[r2SCAN] Sc6CoNi3Zn2 (space group I4mm, #107), biaxially strained by -0.8% in the (001) plane: volume = 16 Å³/atom
[HSE12s+SOC] Ba2MgIn3 (space group Cm, #8), under 2 GPa: volume = 31 Å³/atom
[PET-MAD-S 1.6 (machine-learned potential)] TiAuZn2 (space group F-43m): volume = 15 Å³/atom
[HSE06] ordered In0.4Al0.6As (space group I-4m2, #119), under 4 GPa: volume = 24 Å³/atom